Simulation summary

Crystal & Space group & Theory & Result \\
\hline
Li$_{3}$PoF & Pm-3m & hybrid DFT (HSE06) & calculated bandgap 3.15 eV \\
Co$_{8}$NiCu$_{6}$ & P-3m1 & DFT (r2SCAN) & K$_{0}$ 192 GPa \\
KCoO$_{2}$ & R-3m & r2SCAN+U+rVV10 & magnetic moment per atom 0.00 Bohr magnetons per atom \\
(21-31) Eu$_{2}$Pd$_{3}$Ag$_{14}$ surface & R-3m & DFT (r2SCAN) & surface energy σ 1.04 J/m^2 \\
WMoTe4 & Pmma & vdW-DF-cx & mean atomic volume 24.7 Å3/atom \\
(0 3 1) Ru$_{3}$Rh surface & Amm2 & DFT (r2SCAN) & surface energy σ 3.05 J/m^2 \\
Fe$_{2}$Ni$_{7}$ & P-31m & DFT (r2SCAN) & particle elongation (Gibbs–Wulff construction) 1; degree of flatness of the equilibrium particle shape 1.05; area-weighted mean surface energy from the Wulff construction 2.22 J/m^2; formation energy at a particle size of 5 nm 0.156 eV atom⁻¹; sphericity Ψ of the equilibrium particle shape 0.93 \\
BaPd$_{6}$O$_{8}$ & Fm-3m & DFT (r2SCAN) & K$_{0}$ 139 GPa \\